compound; symmetry; functional; enthalpy of formation [eV atom⁻¹]
Zn5Au4Ni; P4/mmm; r2SCAN meta-GGA; -0.22
Sn4AuRb3; Pmmn; r2SCAN meta-GGA; -0.39